DFT results

pristine Co(0001) compared to a-HfO2 with a surface OH density of 6.7 per nm², initial uptake of tetrakis(dimethylamido)hafnium after the inhibitor acetylacetone (enol) (100 Pa; a full layer wherever it stays), precursor at 10 Pa; transition-state theory on r2SCAN+rVV10 (no better than guessing on published processes) (remark: this method missed its lab check on sticking probabilities; first steps on ideal surfaces, not a film's selectivity; one patch of a glass that a learned potential made; the limits are for a further step that takes 1 s or no time; this approach missed its lab check on selectivity; uptake on Co(0001) is rough; uptake on HfO2 may be too low); minimum log10 ratio of the uptake rate on Co(0001) to that on HfO2 at 150 °C -10.3; minimum log10 ratio of the uptake rate on Co(0001) to that on HfO2 at 250 °C -8.1; minimum log10 ratio of the uptake rate on Co(0001) to that on HfO2 at 350 °C -6.6; upper limit of log10 of the uptake rate on Co(0001) over that on HfO2 at 150 °C -3.5; upper limit of log10 of the uptake rate on Co(0001) over that on HfO2 at 250 °C 0.1; upper limit of log10 of the uptake rate on Co(0001) over that on HfO2 at 350 °C 2.2